Benchmark for U3Au3Sn4 (I-43d)

Band gap
- calculated, DFT-r2SCAN: 0.00 eV
- experiment: 0 eV (Y3Au3Sb4 type, a metal, no gap)